First-principles data

Within PBEsol + Boltzmann transport with a constant mean free path, Ca5Au4 [P21/c] (r2SCAN structure, axes c < a < b) (remark: the same calculation in r2SCAN missed its lab check) is found to have a direction-averaged ordinary low-field Hall coefficient R$_H$ at 295 K (negative for electrons) of -3.35 ×10⁻¹⁰ m³/C. An In atom (neighbours O at 2.12, 2.12, 2.14, 2.16, 2.29 and 2.36 Å; nearest metal Ga at 3.05 Å; 3.98 Å from the defect) at an O vacancy (charge +2; the missing O was bonded to 2 In and 2 Ga; nearest metals In at 2.2 Å, Ga at 2.4 Å, In at 2.5 Å, Ga at 2.6 Å and Ga at 3.4 Å) in In-Ga-O in the amorphous phase (In:Ga at. ratio 3:1) was studied in HSE06 ΔSCF on r2SCAN geometries (remark: not checked against measurements; a learned potential made the glass; includes a lasting rearrangement of the glass; without the cell's charged background, about 0.2 eV higher per unit of positive charge), where its In 3d core-level shift (CLS) from the mean In binding energy in the pristine film equals -0.10 eV. the gas-phase DI channel e⁻ + PtS$_2$ → 2e⁻ + PtS⁺ + S was studied in r2SCAN-D4//ωB97X-D3(BJ) (remark: not checked against measurements), where its minimum energy thermochemically required for the reaction at 0 K equals 13.27 eV. TaF$_5$ adsorbed on the Ru(0001)(2×2)-O surface with O in hcp hollows at 1/4 ML (0.99 intact molecules per nm²) was studied in vdW-DF2, where its shortest adsorbate–surface Ta–O distance equals 2.14 Å. a single Ru adatom on W(110) covered by one pseudomorphic Au layer was studied in transition-state theory on r2SCAN+rVV10 (remark: not checked against measurements; the added element's arrangement is assumed), where its k$_{hop}$ per path along the easiest direction (T = 25 °C) equals 64000 s⁻¹, its k$_{hop}$ per path along the easiest direction (T = 100 °C) equals 2.1e+06 s⁻¹, its k$_{hop}$ per path along the easiest direction (T = 250 °C) equals 1.2e+08 s⁻¹ and its k$_{hop}$ per path along the easiest direction (T = 400 °C) equals 1.1e+09 s⁻¹. Within LAK ΔSCF on r2SCAN geometries, a Ga atom (with a share of the trapped electrons; neighbours O at 1.87, 1.88 and 2.03 Å; nearest metal In at 2.68 Å; 3.89 Å from the defect) at interstitial H (charge -1; as a hydroxyl; nearest metals Ga at 2.4 Å, Ga at 2.5 Å, Ga at 2.5 Å, Ga at 2.8 Å and In at 2.9 Å) in In-Ga-O in the amorphous phase (In:Ga at. ratio 1:1) (remark: not checked against measurements; a learned potential made the glass; it may ionize in a larger cell; metals trap two of the electrons, and in HSE06 such forms are almost never as stable as charge +1; includes a lasting rearrangement of the glass; without the cell's charged background, about 0.2 eV higher per unit of positive charge) is found to have a Ga 2p core-level shift (CLS) from the mean Ga binding energy in the pristine film of -1.29 eV. Within BEEF-vdW on rev-vdW-DF2 geometries, an ordered monolayer of the thiol C11H22S (R-SH → RS* + ½ H2, R = undec-10-enyl) on bare Cu(111) (4.55 molecules per nm², 1 per cell) (remark: not checked against measurements; without the metal adatoms that real thiolates bind) is found to have a SAM formation energy per molecule vs the unfunctionalized surface and gas-phase precursor (negative if exothermic) of -1.38 eV. A Ga atom (neighbours O at 1.86, 1.87, 1.88 and 1.90 Å; nearest metal Ga at 2.89 Å; 2.11 Å from the defect) at an O vacancy (charge +2; the missing O was bonded to 3 Ga; nearest metals Ga at 1.9 Å, Ga at 2.0 Å, Ga at 2.1 Å, Ga at 2.7 Å and Ga at 2.9 Å) in Ga$_2$O$_3$ in the amorphous state was studied in r2SCAN (remark: not checked against measurements; a learned potential made the glass; without the cell's charged background, about 0.2 eV higher per unit of positive charge; with the core hole its sign may differ), where its initial-state gallium 1s core-electron binding energy minus its mean value in the film without defects equals 0.60 eV and its initial-state Ga 1s core-level binding energy shift relative to the same atom in the defect-free structure equals 0.39 eV. An O atom (bonded to 2 In and 1 Ga; 3.61 Å from the defect) at an O vacancy (charge +2; the missing O was bonded to 2 In and 2 Ga; nearest metals Ga at 2.0 Å, In at 2.4 Å, In at 3.0 Å, Ga at 3.1 Å and In at 3.3 Å) in In-Ga-O in the amorphous phase (In:Ga at. ratio 1:5) was studied in r2SCAN (remark: not checked against measurements; a learned potential made the glass; includes a lasting rearrangement of the glass; without the cell's charged background, about 0.2 eV higher per unit of positive charge; with the core hole its sign may differ), where its initial-state oxygen 1s core-electron binding energy minus its mean value in the film without defects equals 0.05 eV and its initial-state O 1s core-level binding energy shift relative to the same atom in the defect-free structure equals 0.34 eV. GaN [P63mc] (wurtzite structure, in biaxial tension in (10-10), equal strains in the plane, free along its normal) was studied in r2SCAN (remark: past the first instability in r2SCAN), where its in-plane Cauchy stress (σ$_1$ + σ$_2$)/2 under 14% biaxial strain equals 33.2 GPa, its in-plane Cauchy stress (σ$_1$ + σ$_2$)/2 under 16% biaxial strain equals 33.6 GPa, its in-plane Cauchy stress (σ$_1$ + σ$_2$)/2 under 18% biaxial strain equals 33.1 GPa and its in-plane Cauchy stress (σ$_1$ + σ$_2$)/2 under 20% biaxial strain equals 31.2 GPa. An O atom (neighbours Zn at 1.96 Å (which has 4 O), Zn at 2.04 Å (5 O), In at 2.07 Å (5 O), Zn at 2.08 Å (4 O); 2.49 Å from the defect) at interstitial H (charge -1; as H on metal; nearest metals Ga at 1.5 Å, Ga at 2.3 Å, Zn at 2.5 Å, Zn at 3.0 Å and Ga at 3.1 Å) in amorphous oxide with a metal composition of In:Ga:Zn = 1:1:4 was studied in LAK on r2SCAN geometries (remark: such values missed their lab check; a learned potential made the glass; usually not the lowest form at this charge), where its ¹⁷O quadrupolar coupling constant C_Q equals 3.59 MHz and its η$_Q$ equals 0.59. RhCl(CO)$_2$ + SiHCl$_3$ → Rh(SiCl$_3$)(CO)$_2$ + HCl (silylation, gas phase) was studied in ωB97X-D3(BJ), where its r(Rh–Cl) of the reacting bond in the first reactant equals 2.24 Å, its Mayer bond order of the reacting Rh-Cl bond in the first reactant equals 0.84, its Hirshfeld partial charge on the Rh atom of the first reactant equals 0.27 e, its H–Si interatomic distance for the bond undergoing reaction in the second reactant equals 1.47 Å and its Mayer bond index for the H-Si bond that reacts in the second reactant equals 0.94. CH$_3$C* dissociation to CH$_3$* + C* over the Si-terminated C54-TiSi$_2$(111) slab was studied in harmonic transition-state theory on optB88-vdW//rev-vdW-DF2 (remark: the same calculation in rev-vdW-DF2 missed its lab check on barriers; the surface itself rearranges), where its log10(k$_{rev}$/s⁻¹) at 300 °C, per site at unit coverages equals 1.5. gaseous Mo(HCOO)(OH)Cl2 was studied in PBE0-D3(BJ)//ωB97X-D3(BJ) (remark: the singlet is spin-contaminated, so the true gap may be twice this), where its singlet–triplet gap (E$_S$ − E$_T$) equals 36.9 kJ/mol. Within HSE06, N on C's site next to interstitial N in 4H-SiC [P63mc] (4H polytype, charge +1, spin 1/2, on the quasi-cubic site of C, about Cs symmetry, nucleus: Si with 2 N at 1.67 to 1.85 Å and 2 C at 1.86 Å, 2.45 Å from the atom with the most spin) is found to have an atomic spin population (Voronoi partitioning) of 0.030 electrons, a s-projected spin magnetization within the atom's PAW sphere of 0.011 electrons, a p-projected spin magnetization within the atom's PAW sphere of 0.007 electrons and an atomic d spin population ρ$_d$ (PAW sphere) of 0.008 electrons. A surface Si atom (bonded to H and 2 Si, and to C of the adsorbate; 1.6 Å below the adsorbate-free surface's top heavy atom) beside reacted acetic acid (inserted into a surface Si-Si bond) on Si(100)-(2×1), with one NH2 and one H on each dimer, and every NH2 on the same side of the row (coverage 0.85 per nm²) was studied in r2SCAN on r2SCAN+rVV10 geometries (remark: other products may be lower), where its ground-state partial charge on Si from Bader analysis equals 1.18 e and its final-state partial charge on Si from Bader analysis, including the charge of the core hole equals -0.04 e. Interstitial C in monoclinic HfO2 [P21/c] (net spin 1 μB at charge +3 and 0 μB at charge +2, in a metastable form at charge +3) was studied in HSE06 (remark: one charge is never the lowest (negative U)), where its trap level E$_t$ − E$_v$ (+3/+2) equals 0.83 eV and its trap depth E$_c$ − E$_t$ (+3/+2) equals 4.89 eV. O-site N in amorphous Ga-Zn mixed oxide ([Ga]:[Zn] = 2:1) (at the oxygen site whose three bonds to gallium measured 1.89, 1.93 and 1.96 Å before defect formation) was studied in r2SCAN (remark: a learned potential made the glass; not checked against measurements, and a related check on crystals missed; one site in one model; includes a lasting rearrangement of the glass), where its energy change on filling the oxygen vacancy from ½N$_2$ (charge 0 before and -1 after, Fermi level at the conduction band edge, negative if favourable) equals -1.02 eV and its energy change on filling the oxygen vacancy from ½N$_2$ (charge +2 before and -1 after, Fermi level at the conduction band edge, negative if favourable) equals -0.19 eV. The reaction Ga* + 3 F* + Hacac(g) → Ga vacancy + GaF2(acac)(g) + HF(g) at a top Ga atom (originally bonded to 6 F) on sixfold-coordinated site on GaF$_3$(01$\bar{1}$2) (2.01 nm² surface cell) was studied in HSE06-D3(BJ)//r2SCAN+rVV10 (remark: r2SCAN+rVV10 missed its lab check on which materials etch), where its overall reaction energy per removed atom equals 3.04 eV. Within r2SCAN-D4//ωB97X-D3(BJ), the gas-phase dissociation InMe2(OH2) → InMe(OH2) + CH3 (remark: not checked against measurements) is found to have a D_0 of 1.13 eV. Ti-doped m-HfO$_2$ (P21/c), 6.25 cat% Ti (lattice-matched to the polar phase's (001) plane under -3% biaxial strain, own minimum-energy orientation, cation disorder from a single Hf$_{30}$Ti$_2$O$_{64}$ SQS) was studied in PBEsol (remark: not checked against measurements), where its ΔE relative to the polar Pca2_1 film equals -58.5 meV per formula unit. A vacancy of O next to a vacancy of Si in α-quartz SiO2 [P3221] (net spin 0 μB at charge +2 and 1 μB at charge +1, in a metastable form at charge +2) was studied in HISS (remark: a lower electronic state was found; it has rearranged away from the named sites; one charge is never the lowest (negative U); an unsure charge correction; this method missed its lab check), where its trap level E$_t$ − E$_v$ (+2/+1) equals 1.90 eV and its trap depth E$_c$ − E$_t$ (+2/+1) equals 7.07 eV. $\mathrm{Rh_{Ga}}$ in IGZO [P2/m] (Ga and Zn ordered in rows, charge +1, spin 1/2, about Cs symmetry, nucleus: Ga with 5 O at 1.85 to 2.19 Å, 3.4 Å from the atom with the most spin, mean of 2 alike) was studied in PBEsol on HSE06 geometries (remark: the isotropic part lacks core polarization), where its isotropic hyperfine parameter a(⁶⁹Ga) equals 91.4 MHz and its axial hyperfine coupling constant b of ⁶⁹Ga (with A∥ = a + 2b) equals 6.47 MHz. The reaction C3H9Si* + H2O → C3H10OSi + H* at a full inhibitor layer of (dimethylamino)trimethylsilane (bound by SiMe3(NMe2) + H* → SiC3H9* + C2H7N; 3.9 per nm²) on amorphous Ta$_2$O$_5$ surface bearing 4.7 OH groups per nm² (1.27 nm² supercell) was studied in optB88-vdW//r2SCAN+rVV10 (remark: r2SCAN+rVV10 missed its lab check on layers' densities and losses; one patch of a glass that a learned potential made; the slab has a lower form), where its reaction energy before product desorption, relative to the separated reactants equals -0.28 eV, its reaction energy between isolated reactants and isolated products equals 0.79 eV and its desorption energy of the gaseous by-product equals 1.07 eV. oxygen-vacancy–nitrogen complex near the interface of an amorphous HfO$_2$ film on amorphous InGaZn$_4$O$_7$ (within non-crystalline HfO$_2$, 1.0 Å from interface no. 1) was studied in HISS (remark: one site in one model; the glass itself may hold the carrier; includes a wider rearrangement of the stack; the same calculation in HSE06 missed its lab check), where its thermodynamic charge-state transition energy (+2/+1) measured from the valence band top of amorphous InGaZn$_4$O$_7$ equals 2.61 eV and its thermodynamic charge-state transition energy (+1/-1) measured from the valence band top of amorphous InGaZn$_4$O$_7$ equals 2.74 eV. the gas-phase dissociative ionization e⁻ + Hf(EtCp)(NMe2) → Hf(NMe2)⁺ + EtCp + 2 e⁻ was studied in r2SCAN-D4//ωB97X-D3(BJ) (remark: not checked against measurements), where its minimum energy thermochemically required for the reaction at 0 K equals 9.98 eV. Within r2SCAN-D4/SMD//B3LYP-D4, aqueous Ti–N bond cleavage by H$_2$O$_2$ (O–O bond intact) in the Ti(OH)$_3$-NHTi(OH)$_3$ cluster model of an oxidized titanium nitride surface (3 additional explicit water molecules, 1 M etchant, pathway in which the metal first binds the incoming group) (remark: this method missed its lab check; includes the metal's uptake of water; the metal may hold too few waters; forms with a further bridge, which can be much lower, were left out) is found to have a ΔG‡ of TS4 (Ti–N bond scission) measured from the separated reactants at 25 °C of -39.2 kJ/mol and a Gibbs free energy of the product complex relative to the separated reactants at 25 °C of -93.4 kJ/mol. the gas-phase dissociation MnBr(CO)2⁺ → MnBr(CO)⁺ + CO was studied in ωB97M-V//ωB97X-D3(BJ) (remark: not checked against measurements), where its dissociation energy (T = 0 K) equals 0.80 eV. Within optB88-vdW//rev-vdW-DF2, the reaction POF3* → PF3* + O* on Mo(110) (remark: the same calculation in rev-vdW-DF2 missed its lab check) is found to have an energy barrier for the surface reaction from the adsorbed initial state of 0.05 eV and an energy of the activated complex relative to the reactant in the gas phase of -1.74 eV. Within HSE06 on r2SCAN geometries, an O atom (bonded to 4 Zn; 3.16 Å from the defect) at an O vacancy holding one H (charge -1; as H on metal; the missing O was bonded to 1 Ga and 3 Zn; nearest metals Ga at 1.8 Å, Zn at 1.9 Å, Zn at 2.2 Å, Zn at 2.6 Å and Zn at 3.3 Å) in amorphous oxide with a metal composition of In:Ga:Zn = 1:3:6 (remark: such values missed their lab check; a learned potential made the glass; metals trap two of the electrons, and in HSE06 such forms are almost never as stable as charge +1; the sign means little, as η is near 1) is found to have a ¹⁷O quadrupolar coupling constant C_Q of 2.20 MHz. Within ωB97X-D3(BJ), gaseous Ni(CO)3(PF3)⁺ (doublet, cation of: tricarbonyl(trifluorophosphine)nickel) is found to have a Hirshfeld atomic charge of Ni of 0.13 e, a Hirshfeld partial charge on each coordinated CO of 0.19 e, a Hirshfeld charge q(PF₃) of 0.31 e, a Hirshfeld atomic spin population of nickel of 0.92, a sum of the C and O Hirshfeld spin populations in each carbonyl ligand of 0.01 and a Hirshfeld spin population on the trifluorophosphine ligand of 0.06. Within r2SCAN+rVV10, a gain peak (mostly the antisymmetric deformation of CH3 bonded to N) in the infrared difference spectrum (after less before, reacting groups only, field normal to the surface, 20 cm-1 line width) of the step N-H* + SiMe2(NMe2)2 → N-SiMe(NMe2)2* + CH4 on β-Si$_3$N$_4$(0001) with NH$_2$ and NH coverages of 6.0 and 6.0 nm⁻² (cell area 1.5 nm²) (remark: not checked against measurements; the product may have lower forms) is found to have an IR intensity increase ΔI per cell, as one line of the same peak height of 17 km/mol.